Computed values

Calculations on a film of a-La₀.₉Sc₀.₁O₁.₀₉N₀.₂₇ on 4H-SiC with r2SCAN with hybrid band edges (remark: a learned potential made the glass; this method failed a lab check: barrier for electrons) yield an electron barrier from 4H-SiC into La₀.₉Sc₀.₁O₁.₀₉N₀.₂₇ of 0.02 eV. With r2SCAN with HSE06 band edges, we obtain for TaMoN on SiGe(110) (remark: this method failed its lab check) an Ec − EF at the interface of 0.63 eV and an EF − Ev at the interface of 0.41 eV. Calculations on ML SnO contacted by NbC(100) with r2SCAN+rVV10 with HSE06 band edges (remark: this method failed a lab check: a barrier's change between two contacts, against spectra) yield an Ec − EF at the interface of 1.331 eV and an EF − Ev at the interface of 2.658 eV. With r2SCAN with HSE06 band edges, we obtain for HfSi on BAs(001) (remark: this method failed a lab check: a barrier's change between two contacts on one III–V crystal; this method failed a lab check: a barrier's change between two nitrides or other such compounds on Si or Ge) an Ec − EF at the interface of 1.18 eV and an EF − Ev at the interface of 0.59 eV.